First-principles data

Crystal  Space group  Case  Functional  Remark  Result  experiment
TiS2  P-3m1  -  PBE+D3(BJ)  -  density of states within about 0.2 eV of the Fermi level 0.179 states/eV per atom; mean Fermi velocity 3.333 10⁵ m/s  -
SnSi7C8  R3m  -  PET-OMat-S+D3(BJ) (machine-learned potential)  -  energy of formation -0.1 eV per atom  -
VP2O7  P21  +2.4% biaxial strain in the (100) plane  DFT (PBE)  -  largest spin moment on one atom 0.797 μB; energy relative to the unstrained cell 3.949 meV/atom; mean in-plane stress, positive in tension 2.470 GPa  -
SnWTe4  P-6m2  +3% biaxial strain in the (0001) plane, other dimensions held  r²SCAN+rVV10  -  density of states within about 0.2 eV of the Fermi level 0.369 states/eV per atom  -
Ni$_{4}$AgCuSn$_{2}$ intermetallic  R-3m, #166  +2.4% uniaxial strain along [1-100], other dimensions held  DFT-LDA  -  density of states within about 0.2 eV of the Fermi level 0.581 states/eV per atom  -
cesium manganese phosphide (CsMnP)  P4/nmm, #129  spins ferromagnetic  DFT-LDA  -  calculated band gap 0.0 eV  -
Sc$_{4}$Te$_{2}$Se  R-3m, #166  -1% biaxial strain in the (0001) plane  DFT (PBEsol)  -  volume 23 Å³ per atom  -
hcp Co  P63/mmc  -  DFT (PBE)  -  net moment 1.6 μB per atom  saturation moment per atom = 1.7 μB (0 K)
AgBP2S6  -  sheet  PBEsol+D3  doubtful: it relaxed to a cell whose proportions differ from the given one's by over 8%  electron affinity 4.2 eV  -
strontium bismuth niobium oxide (Sr$_{2}$BiNbO$_{6}$)  P4/mmm, #123  -  WC  -  density of states within about 0.2 eV of the Fermi level 0.133 states/eV per atom  -
TiNbCN  P4/mmm  -  DFT (PBEsol)  -  energy of formation -1.2 eV per atom  -
orthorhombic ZnGeN2  Pna21  -1.5% biaxial strain in the (001) plane  DFT (PBEsol)  -  mean electron mass 0.19 electron masses  -